{"compound": "PtRu₂Ta", "space_group": "P4/mmm", "system": "neutral Ta antisite on the Ru site (Ta_Ru), 32-atom cell, from the pure elements", "method": "PET-OMat-S (machine-learned potential)", "defect formation enthalpy ΔH_f [eV]": 0.0}
{"compound": "SrB₂C₂", "space_group": "I4/mcm", "method": "HSE06", "C33 [GPa]": 159.4, "C44 [GPa]": 59.79, "ν (Hill average)": 0.208, "aggregate compressional wave velocity V_P [km/s]": 8.449, "transverse sound velocity v_t of the polycrystalline aggregate [km/s]": 5.130, "θ_D from elastic constants [K]": 740.5}
{"compound": "Al₂Cr₂V₃", "space_group": "R3̄m", "system": "(101̄1) face, 14.3 Å film", "method": "SOGGA", "remark": "doubtful", "total magnetic moment per atom [μB/atom]": 0.3}
{"compound": "Cd₂MgO₃", "space_group": "Cmc2₁", "system": "(100) face, 10.5 Å film", "method": "r2SCAN+D3(BJ)", "VBM depth below vacuum [eV]": 6.0}
{"compound": "CdFr₂Te₂", "space_group": "Ibam", "method": "DD-r2SCANH", "calculated maximum gap around the Fermi energy [eV]": 3.023, "calculated occupied-unoccupied gap [eV]": 3.023}
{"compound": "Ga₂Cu₃Y", "space_group": "P6₃/mmc", "method": "PBEsol", "remark": "without LO-TO splitting", "top zone-centre optical mode [1/cm]": 248}
{"compound": "AgPdS₄", "space_group": "P2/c", "method": "PBEsol", "density of states within about 0.4 eV of the Fermi energy [states/eV per atom]": 0.499}
{"compound": "ferric phosphate", "space_group": "P1̄", "system": "neutral Fe vacancy (V_Fe), 36-atom cell", "method": "PBEsol+DMFT", "largest paramagnetic-state d-shell local moment at long times [Bohr magnetons]": 4.703, "largest unscreened (instantaneous) d-shell local moment [Bohr magnetons]": 4.730}
{"compound": "Ca2PtP", "space_group": "Amm2", "system": "(010) surface, 4.3 Å film", "method": "PBEsol", "E_vac − E_F [eV]": 2.0}
{"compound": "Cu2CoSnS4", "space_group": "I-42m", "system": "Pb substituting for Cu, 1 in 8", "method": "r2SCAN", "length of lattice vector a [Å]": 5.431, "c-axis length [Å]": 10.98, "average distance from the dopant site to its 4 nearest neighbors [Å]": 2.736, "relative change in volume per atom [%]": 4.747}
{"compound": "SnCu₄Au", "space_group": "F4̄3m", "system": "In-on-Sn substitution (In_Sn), 1 in 4", "method": "r2SCAN-L", "density of states within about 0.4 eV of the Fermi energy [states/eV per atom]": 0.368}
{"compound": "Y6Co2Zn", "space_group": "Immm", "system": "Hf substituting for Y (13-fold site), 1 in 24", "method": "r2SCAN+SOC", "density of states within about 0.4 eV of the Fermi energy [states/eV per atom]": 0.956}
{"compound": "Mo₃TaSe₈", "space_group": "Pmm2", "method": "LDA", "remark": "doubtful: it includes the strain energy of another functional's geometry", "formation energy per atom [eV/atom]": -0.7}
{"compound": "InPd₁₄Mg", "space_group": "P4/mmm", "system": "neutral Pd vacancy (V_Pd) (site 3 of 5), 32-atom cell", "method": "HSE06", "density of states within about 0.4 eV of the Fermi energy [states/eV per atom]": 0.787}
{"compound": "AGSe", "space_group": "P4̄m2", "system": "Zn-on-Ga substitution (Zn_Ga), 1 in 8", "method": "PBEsol", "substitution energy E_sub [eV]": 0.3}
{"compound": "Sc₅As₄Se", "space_group": "C2/m", "system": "Bi-on-As substitution (Bi_As) (site 2 of 2), 1 in 12", "method": "r2SCAN", "density of states within about 0.4 eV of the Fermi energy [states/eV per atom]": 0.235}
{"compound": "PdPtMgGe", "space_group": "F4̄3m", "method": "PET-OMAD-S (machine-learned potential)", "formation energy per atom [eV/atom]": -0.6}
{"compound": "Mg2Pb5S5Se2", "space_group": "Cm", "system": "Cl substituting for S (site 5 of 5), 1 in 15", "method": "r2SCAN+rVV10", "substitution energy E_sub [eV]": -0.2}
{"compound": "ordered HgS₀.₄Te₀.₆", "space_group": "I4̄m2", "method": "HSE06", "remark": "doubtful: it includes the strain energy of another functional's geometry", "formation energy per atom [eV/atom]": -0.2}
{"compound": "Ni4ZnO5", "space_group": "C2/m", "system": "(100) surface, 8.5 Å film", "method": "PBEsol", "remark": "not the ground state; doubtful", "surface energy per unit area [J/m^2]": 0.5}
{"compound": "In₃Fe₂Hf₃", "space_group": "P31m", "system": "Zn-on-In substitution (Zn_In), 1 in 9", "method": "r2SCAN", "length of lattice vector a [Å]": 7.211, "c-axis length [Å]": 3.225, "average distance from the dopant site to its 12 nearest neighbors [Å]": 2.987, "relative change in volume per atom [%]": -1.295}
{"compound": "Sr2MnReSi2", "space_group": "P-4m2", "method": "HSE06", "total magnetic moment per atom [μB/atom]": 0.5}
{"compound": "ordered Mg₀.₈Zn₀.₂Rh", "space_group": "P4/mmm", "system": "(110) face, 4.3 Å film", "method": "HSE06", "density of states within about 0.2 eV of the Fermi energy [states/eV per atom]": 0.623}
{"compound": "molybdenum(VI) dichloride dioxide", "space_group": "Pmc2₁", "system": "2D sheet, 1 layer", "method": "HISS+SOC", "VBM depth below vacuum [eV]": 9.6}
{"compound": "ScRhTe", "space_group": "F-43m", "system": "Pt substituting for Rh, 1 in 8", "method": "HSE06", "calculated maximum gap around the Fermi energy [eV]": 0.490, "calculated occupied-unoccupied gap [eV]": 0.000}
{"compound": "Al₄GaAs₂Sb₃", "space_group": "I4̄m2", "method": "HSE06", "calculated direct band gap [eV]": 1.593}
{"compound": "Ag4Al3", "space_group": "Cm", "system": "(010) surface, 4.4 Å film", "method": "HISS", "calculated band-gap energy [eV]": 0.0}
{"compound": "ZnCa₃Sr", "space_group": "Cm", "system": "neutral Sr self-interstitial (Srᵢ), 30-atom cell", "method": "HSE03", "density of states within about 0.4 eV of the Fermi energy [states/eV per atom]": 0.933}
{"compound": "Cd5STe4", "space_group": "Cm", "method": "r2SCAN", "reciprocal of the direction-averaged inverse hole effective mass [m0]": 0.224}
{"compound": "In6P2As3Sb", "space_group": "P2/m", "method": "PBEsol", "density of states within about 0.4 eV of the Fermi energy [states/eV per atom]": 0.467}
{"compound": "Al₅PAsSb₃", "space_group": "Imm2", "system": "(100) face, 8.4 Å film", "method": "r2SCAN+D3(BJ)", "electron affinity (EA) [eV]": 4.1}
{"compound": "Ga₆InSb₇", "space_group": "P1", "system": "neutral In antisite on the Sb site (In_Sb) (site 7 of 7), 28-atom cell", "method": "r2SCAN", "avg. 1NN radial relaxation around the defect (+ outward, − inward) [Å]": -0.020, "max. displacement of host atoms [Å]": 0.054}